First-principles data

* orthorhombic BaAlH5 (Pna21): r2SCAN meta-GGA electron Frohlich coupling 2.04, electron polaron binding 168 meV, electron polaron mass 1.0 m_e, hole Frohlich coupling 2.12, hole polaron binding 177 meV, hole polaron mass 1.2 m_e
* hexagonal Mg3BeAl8O16 (P63mc): r2SCAN meta-GGA electron Frohlich coupling 1.63, electron polaron binding 169 meV, electron polaron mass 0.56 m_e, mean longitudinal polar phonon 102 meV
* cubic Ba2GaTaO6 (Fm-3m): r2SCAN meta-GGA electron Frohlich coupling 3.44, electron polaron binding 262 meV, electron polaron mass 3.7 m_e, hole Frohlich coupling 3.58, hole polaron binding 274 meV, hole polaron mass 4.5 m_e
* orthorhombic CaC2 (Immm): r2SCAN meta-GGA electron Frohlich coupling 2.17, electron polaron binding 114 meV, electron polaron mass 1.0 m_e, hole Frohlich coupling 3.13, hole polaron binding 167 meV, hole polaron mass 2.6 m_e